Calculated properties

compound, case, functional, remark, ⁶⁷Zn quadrupole coupling C_Q (eQV_zz/h) [MHz], EFG asymmetry parameter η
low-density a-InGaZnO4 (ρ = 5.53 g/cm³), "Zn atom (bonded to 4 O; 3.10 Å from the defect) at interstitial H (charge +1; as a hydroxyl; nearest metals In at 2.6 Å, In at 2.6 Å, Ga at 2.8 Å, Zn at 3.1 Å and In at 3.1 Å)", r²SCAN, such values missed their lab check; a learned potential made the glass; includes a lasting rearrangement of the glass, 24.3, 0.60